the pre-reaction complex of the gas-phase oxidative addition Pt(CH3)2(CO) + SiH2Cl2 → Pt(SiH2Cl)(CH3)2Cl(CO) (singlet spin state) was studied in ωB97X-D3(BJ), where its S − S(separated reactants) at 298 K and 1 bar equals -176.0 J/(mol K), its internuclear distance R(Pt–H) of the additional bond between the two reactant fragments equals 1.66 Å, its Mayer bond index of the additional Pt–H bond joining the two reactants equals 0.51 and its total Hirshfeld charge of the reactant 1 fragment equals 0.10 e.